{"compound": "the gas-phase dissociative electron attachment e⁻ + GeMe2(vinyl) → GeMe2⁻ + C2H3", "method": "r²SCAN-D4//ωB97X-D3(BJ)", "remark": "not checked against measurements", "minimum energy thermochemically required for the reaction at 0 K [eV]": 1.79}
{"compound": "post-reaction complex in the gas-phase reaction of C6H5NH2 with Si(OCH3)(OSiH3)3 to give Si(OH)(OSiH3)3 and C6H5NHCH3", "system": "singlet; second reactant: a molecular model of a methoxy group; surface modeled: silica", "method": "PBE0-D3(BJ)//ωB97X-D3(BJ)", "remark": "not checked against measurements", "relative enthalpy at 298 K (vs. separated reactants) [kJ/mol]": -73.1}